Calculated properties

Al2 O1 Zr3(221) (P4_132, cubic) was studied in r2SCAN, where its surface energy σ equals 1.81 J m-2.
Within r2SCAN, F3 Na1 Pb1 (R3c, rhombohedral) is found to have a V/N of 15.8 Å³ per atom.